First-principles data

At the PBE0-D3(BJ)//ωB97X-D3(BJ) level, gaseous Me2CO (name: acetone) shows a vertical ionization energy of 9.55 eV and an adiabatic ionization energy of 9.42 eV.

At the r2SCAN-D4//ωB97X-D3(BJ) level, gaseous Fe(dmbd)(CO)2 (name: dicarbonyl(2,3-dimethylbutadiene)iron) (remark: not checked against measurements; a ground state's spin is unsure) shows a vertical ionization energy of 7.58 eV, an adiabatic ionization energy of 6.67 eV, a vertical electron affinity of 1.40 eV and an adiabatic electron affinity of 1.92 eV.

According to PBE0-D3(BJ)//ωB97X-D3(BJ), gaseous BaCl2 (name: barium dichloride) (remark: not checked against measurements) has a vertical ionization energy of 9.57 eV, an adiabatic ionization energy of 8.76 eV, a vertical electron affinity of 0.89 eV, an adiabatic electron affinity of 0.98 eV and an anion vertical detachment energy of 1.04 eV.

According to CCSD(T)//ωB97X-D3(BJ), gaseous Al(NH2)3 (name: triamidoaluminium) has a vertical ionization energy of 9.42 eV.